Computed values

When the reaction HF(g) → HF(surface, split or whole) on reorganized form of the bare monoclinic ZrO2 (001) facet after HF adsorption to a coverage of 16.8 nm⁻² (simulation cell with a 1.07 nm² cross-section parallel to the surface) is calculated with HSE06//r²SCAN+rVV10 (remark: not checked against measurements; a rebuilt layer, which a real surface needn't reach), the integral reaction energy at this coverage, averaged from zero coverage is -1.27 eV and the mean ΔE_rxn from 11.2 nm⁻² up to this coverage is -0.92 eV.
When the aqueous conversion of [Hg(SO4)(OH)(H2O)2]⁻ (distorted seesaw, singlet, ligand bound by 1 sulfuryl O) to [Hg(SO4)(OH)(H2O)]⁻ (T-shaped, singlet, ligand bound by 1 sulfuryl O) (balanced by liquid water; ligand, in any protonation state: sulfate) is calculated with PBE0-D3(BJ)/SMD//B3LYP-D4 with no outer waters (remark: not checked against measurements), the standard Gibbs energy change at 25 °C is -4.5 kJ/mol.
We ran harmonic transition-state theory on RPBE//rev-vdW-DF2 on the dissociation of adsorbed Ru(CO)4 into adsorbed Ru(CO)3 and CO on the Al-terminated RuAl(100) surface precovered with 14.9 aluminum atoms per nm² (1.07 nm² of surface per periodic cell) (remark: the layer is metastable; may be too fast, as any rise to the separated fragments isn't counted) and found that its log10 of the forward rate constant in s⁻¹ at 200 °C is 12.7, its log10 of the forward rate constant in s⁻¹ at 300 °C is 12.7, its log10 of the forward rate constant in s⁻¹ at 400 °C is 12.7 and its reactive sticking coefficient at 300 °C (log10) is 0.0.
We ran r2SCAN on Re on Ti's site in rutile TiO2 (P42/mnm) (net spin 1 μB at charge +2 and 2 μB at charge +1, in a metastable form at charge +1) (remark: depends on the cell's size; such energies were too low in their lab check) and found that its vertical optical ionization energy, electron to the conduction band, initial charge state +1 is 1.26 eV.
We ran RPBE ΔSCF on r²SCAN+rVV10 geometries on a surface Ta atom (bonded to H and 5 N; 0.7 Å below the adsorbate-free surface's top heavy atom; one of 2 alike) beside intact adsorbed SiH2(NHtBu)2 on bare cubic TaN(100), distorted (coverage 0.65 per nm²) (remark: its lab check passed, but had no case like this; the thin slab distorts; the surface is metastable, as it has a lower form; the slab is probably too thin, so it may be 0.4 eV off) and found that its Ta 4f7/2 core-level shift with respect to the substrate line is -0.33 eV.
We ran DD-r²SCAN + one-dimensional multiphonon theory with HSE06 coupling on a substitutional Os impurity at the Ge site in rutile GeO2 (P42/mnm) (N↑ − N↓ equivalent to 0 μB at q = +2 and 1 μB at q = +1) (remark: a lower electronic state was found; other routes probably dominate; such values missed their lab check badly, and real capture can be far faster) and found that its σp(T = 300 K) for direct multiphonon capture of a hole at a defect of charge +1 is 2.5e-23 cm².
We ran G0W0@ωB97X-D3(BJ)//ωB97X-D3(BJ) on gaseous ZnCl(OH) (name: chloro(hydroxo)zinc) (remark: not checked against measurements) and found that its vertical ionization energy from occupied level 8 (counted from the HOMO, degenerate levels as one) is 18.8 eV, its vertical ionization energy from occupied level 9 (counted from the HOMO, degenerate levels as one) is 24.8 eV and its vertical ionization energy from occupied level 10 (counted from the HOMO, degenerate levels as one) is 30.4 eV.
We ran r²SCAN ΔSCF on r²SCAN+rVV10 geometries on a Cl atom (bonded to Hf of the surface; accepting an H bond from O) of reacted HCl (split into Cl (on Hf) and H (on O)) on hydroxylated monoclinic HfO2(001) surface (7.6 bridging OH/nm²) (adsorption density 0.95 nm⁻²) (remark: not checked against measurements; other products may be lower) and found that its chemical shift ΔEb of the chlorine 2p3/2 binding energy relative to chlorine bonded to hydrogen in HCl vapour is -4.27 eV, its initial-state term of ΔEB(Cl 2p3/2) relative to Cl attached to H in HCl gas is -1.74 eV and its final-state relaxation contribution to the Cl 2p3/2 chemical shift from chlorine bonded to hydrogen in the free HCl molecule is -2.53 eV.
We ran DD-PBE0 on a substitutional H on an O site in amorphous indium tin oxide (In/Sn = 5/1) (remark: a learned potential made the glass; not checked against measurements; in r2SCAN it would probably ionise first at some sites) and found that its standard deviation over sites of the lowest single-hop barrier, charge +1, from H on metal to a hydroxyl is 0.42 eV.
When a C atom (in C10H31N5Ta; bonded to 3 H and N; one of 10 alike) of reacted Ta(NMe2)5 (turned into C10H31N5Ta (with H from the slab, on O)) on am-Al2O3 with a surface OH concentration of 7.2 per nm² (adsorption density 0.45 nm⁻²) is calculated with r²SCAN ΔSCF on r²SCAN+rVV10 geometries (remark: not checked against measurements; one small patch, and a learned potential made the glass; the surface is metastable, as it has a lower form; other products may be lower), the ΔEB(C 1s) relative to C bonded to 3 H and N in the free Ta(NMe2)5 molecule is -0.03 eV and the initial-state part of the C 1s shift (relative to C bonded to 3 H and N in gaseous Ta(NMe2)5) is 0.58 eV.
When the etch step (*N)2SiF2 + HF(g) → (*N)SiF3 + *NH (HF breaking the Si-N back bond, with a neighbouring group of the surface as the proton's relay; once the site has reacted with 1 HF) on amorphous Si3N4 substrate covered with NH2 at 4.3 per nm² and NH at 4.3 per nm² (site: Si, initial bonds: F 1.59 Å, F 1.61 Å, N 1.73 Å, N 1.75 Å, bond broken: 1.73 Å, cell area: 1.16 nm²) is calculated with HSE06-D3(BJ)//r²SCAN+rVV10 (remark: r2SCAN+rVV10 missed its lab check on barriers; its edge-sharing tetrahedra may be unusually reactive; one patch of a glass that a learned potential made; one site of one small amorphous model; the surface is metastable, as it has a lower form), the barrier height relative to the separated reactants is 1.39 eV and the back-reaction barrier is 1.49 eV.
When the recoil ejection of F from the surface of fluorinated bixbyite-type In2O3(111) with a bridging F density of 3.4 nm⁻² (F recoil at polar 50° from the outward normal, random open azimuth, F outermost with 2 bonds to surface In atoms, 1.78 nm² slab cell, 0 K) is calculated with RPBE on r²SCAN geometries (remark: not checked against measurements), the energy to remove a neutral F atom to infinity without relaxation is 4.61 eV.
When a substitutional Ga impurity at the Sn site paired with a substitutional In impurity at the Sn site in rutile SnO2 (P42/mnm) (charge -1, spin 1/2, about Cs symmetry, nucleus: Sn with 6 O at 2.01 to 2.16 Å, 2.16 Å from the atom with the most spin) is calculated with PBEsol on HSE06 geometries, the Voronoi atomic spin population ρ is -0.006 electrons.
When wurtzite GaN co-doped with Ca (25% of cation sites) and Ge (25% of cation sites) (zero stress, single Ga24Ca12Ge12N48 SQS, lowest-energy unconstrained switching path found, 48 f.u. reversed) is calculated with r²SCAN+rVV10 (remark: not checked against measurements), the polarization switching barrier is 60.6 meV per formula unit.
We ran HSE06 on r²SCAN geometries on an O atom (bonded to 3 In; 1.47 Å from the defect) at interstitial H (charge -1; as a hydroxyl; nearest metals In at 2.3 Å, In at 2.4 Å, In at 2.7 Å, In at 2.9 Å and In at 2.9 Å) in amorphous In-Ga oxide (In:Ga = 3:1) (remark: such values missed their lab check; a learned potential made the glass; metals trap two of the electrons, and in HSE06 such forms are almost never as stable as charge +1) and found that its C_Q(¹⁷O) is 5.61 MHz.
We ran rev-vdW-DF2 on the band of the Mo-O stretch of OH bonded to three Mo (one mode per cell) at the reacting site after the step H2O → OH* + H* (H2O dissociates at a bond to H) on Mo(110), with half a layer of O in threefold hollows (2×1) (1.1 nm² cell) (remark: the product may have lower forms) and found that its mean bond length ⟨r⟩ of the stretching bonds is 2.199 angstrom.